crystal  symmetry  case  method  remark  result
trigonal AlCo₂Si₂  P3̄m1  Ni-on-Co substitution (NiCo), 1 out of 18  PBEsol  -  substitution energy 0.0 eV
Mg6Si2N  Fm-3m  -  PET-OMat-S (machine-learned potential)  -  formation energy -0.2 eV/atom
Zr2PdNiCu2Ga2  P-4m2  Zn substituting for Ga, 1 in 8  optB88-vdW  -  density of states within about 0.4 eV of the Fermi level 0.460 states/eV per atom
YCuPb  P63mc  (10-10) surface, 3.9 Å film  PBEsol  -  density of states within about 0.2 eV of the Fermi level 0.979 states/eV per atom
(110)-oriented tetragonal Mo₃W₅ surface  P4/mmm  11.1 Å thick film  vdW-DF3-opt2  -  work function 4.9 eV
tetragonal CoSiSr  P4/nmm  neutral Co vacancy defect (VCo), 24-atom simulation cell  r2SCAN  -  density of states within about 0.4 eV of the Fermi level 0.612 states/eV per atom
monoclinic lanthanum orthoantimonate  C2/c  Bi-on-La substitution (BiLa), 1 out of 8  vdW-DF3-opt2  doubtful: it includes the strain energy of another functional's geometry  substitution energy 6.1 eV
tetragonal dinickel boride  I4/mcm  Sb-on-Ni substitution (SbNi), 1 out of 16  PBEsol  -  density of states within about 0.4 eV of the Fermi level 0.507 states/eV per atom
monoclinic Au₂Ba₄CuZn  Cm  -  AM05  -  density of states within about 0.4 eV of the Fermi level 0.680 states/eV per atom
(110)-oriented tetragonal AlFe₂Si surface  P4/mmm  7.9 Å thick film  MGGAC  -  magnetic moment 0.5 μB/atom
Ta2Nb5  C2/m  Sn substituting for Nb (next to 9 Nb and 5 Ta), 1 in 20  PET-MAD-S 1.6 (machine-learned potential)  -  substitution energy -0.6 eV
monoclinic Mg₂Pb₅S₄Se₃  Cm  Bi-on-Se substitution (BiSe) (site 2 of 3), 1 out of 9  BEEF-vdW  doubtful: it includes the strain energy of another functional's geometry  substitution energy 2.8 eV
hexagonal In₂NiY₆  P6̄2m  neutral Y vacancy defect (VY) (14-fold site), 27-atom simulation cell  vdW-DF3-opt1  -  density of states within about 0.4 eV of the Fermi level 1.270 states/eV per atom
orthorhombic HgMgSeTe  Pmm2  neutral Hg vacancy defect (VHg), relative to the pure elements, supercell of 32 atoms  HSE06  doubtful: it includes the strain energy of another functional's geometry  formation energy 2.9 eV
trigonal HfS₆Zr₂  P3̄1m  freestanding sheet, 2 monolayers  LDA  -  ionization potential 6.6 eV
orthorhombic AgSr₈Zn  Cmmm  -  LDA  doubtful: it includes the strain energy of another functional's geometry  energy of mixing from Sr4Zn and Sr4Ag in the I4/mmm structure 4.835 meV/atom
triclinic As₆Ga₇InP₂  P1  neutral As vacancy defect (VAs) (site 1 of 6), relative to the pure elements, supercell of 32 atoms  r²SCAN+SOC  doubtful: it includes the strain energy of another functional's geometry  formation energy 2.9 eV
ScTi2Ru3  P4/mmm  -  r2SCAN  -  density of states within about 0.4 eV of the Fermi level 0.367 states/eV per atom
monoclinic BaCuSbSe₃  P2₁/m  -  MACE-MPA-0 (machine-learned potential)  -  volume 28 Å³/atom
(112̄0)-oriented rhombohedral AuBa₂IO₂ surface  R3̄m  4.3 Å thick film  revTPSS  -  electron affinity 1.1 eV
Ba2Ga2Al2Se7S  Cm  -  PBEsol  -  transverse speed of sound in a polycrystal 1.933 km/s; elastic Debye temperature 211.8 K
hexagonal AsAuCa  P6̄m2  -  HSE06  -  theoretical band gap 0.0 eV
tetragonal magnesium orthotitanate  P4₁22  As-on-Mg substitution (AsMg) (6-fold site), 1 out of 8  r2SCAN  -  substitution energy 6.5 eV
monoclinic InSb₅Te₉  Cm  freestanding sheet, 1 ML  rVV10  doubtful  ionization potential 5.2 eV
monoclinic Ba₄SSi₂Te₇  Pm  -  PET-OMat-S (machine-learned potential)  -  bulk modulus 23 GPa
(101̄0)-oriented hexagonal Co₃Ni₃Pt surface  P6₃/m  11.5 Å thick film  r²SCAN+rVV10  -  density of states within about 0.2 eV of the Fermi level 0.866 states/eV per atom; spin polarisation near the Fermi level -71.53 %; largest spin moment on one atom 2.215 μB
tetragonal Pt₃V₂  I4/mmm  -  MACE-MPA-0 (machine-learned potential)  -  formation energy -0.5 eV/atom
tetragonal Ag₈Sn  I4/mmm  -  OFR2  doubtful  density of states within about 0.2 eV of the Fermi level 0.234 states/eV per atom
(101)-oriented tetragonal Al₅Ni₂TaTi₂ surface  P4/mbm  3.6 Å thick film  PBEsol  -  work function 4.0 eV
(100)-oriented tetragonal FeScSi surface  P4/nmm  9.7 Å thick film  PBEsol  -  density of states within about 0.2 eV of the Fermi level 0.956 states/eV per atom; spin polarisation near the Fermi level -23.46 %; largest spin moment on one atom 1.065 μB
BaPbSn2O6  Pmm2  La substituting for Ba, 1 in 4  r2SCAN  -  lattice constant a 4.140 Å; lattice constant b 8.252 Å; lattice constant c 4.138 Å; mean distance from the doped site to its 12 nearest neighbours 2.786 Å; change in volume per atom 1.508 %
Ba2Pd6BAs  R-3m  C substituting for B, 1 in 4  PBEsol  -  density of states within about 0.4 eV of the Fermi level 0.496 states/eV per atom